Simulation summary

## L10 TiAl, zirconium dopant on a titanium site, 1 in every 16 substituted
SOGGA results
density of electronic states g(E) within roughly 0.4 eV on either side of the Fermi level: 0.890 states/eV per atom

## SnSi5 (P3m1), neutral Si-on-Sn antisite (site 1 of 2), 36-atom cell
r²SCAN results
density of electronic states g(E) within roughly 0.4 eV on either side of the Fermi level: 0.069 states/eV per atom

## CsHg2TlSe4 (I222)
LAK results
absorption edge at α = 10 μm⁻¹: 2.187 eV
reflectance R at λ = 589 nm: 28.92 %
real refractive index (589 nm): 3.305
optical constant k at λ = 589 nm: 0.260
real refractive index (193 nm): 1.728
optical constant k at λ = 193 nm: 1.294

## Tl2Pd3Se4 (Fmmm), (001) face, t_film = 12.0 Å
HSE06 results
EA: 3.73 eV

## TaPd2Au6 (C2/m), (001) face, t_film = 12.2 Å
r²SCAN results
remark: doubtful
density of electronic states g(E) within roughly 0.2 eV on either side of the Fermi level: 0.595 states/eV per atom

## AuSb2S2, tellurium dopant on an antimony site (5-fold site) in a sheet, 1 in every 8 substituted
PBEsol results
a: 3.758 angstrom
b lattice parameter: 7.429 angstrom
height difference Δz between the highest and lowest atoms: 7.229 angstrom
⟨d⟩ from the doped site to its 5 NNs: 2.702 angstrom
ΔA_atom/A_atom: 4.494 %

## Ag2PbMnCl6 (R-3), neutral Ag vacancy, 30-atom cell
GAM results
calculated max. energy gap near EF: 2.455 eV
calculated energy separation between the highest filled and lowest empty states: 0.000 eV

## Au6AgSn8 (R-3)
PBEsol results
density of electronic states g(E) within roughly 0.4 eV on either side of the Fermi level: 0.401 states/eV per atom
shear modulus (VRH average): 5.71 GPa
aggregate Young's modulus Y (VRH): 16.71 GPa
single-crystal elastic constant C11: 81.92 GPa
single-crystal elastic constant C12: 74.40 GPa
single-crystal elastic constant C13: 68.07 GPa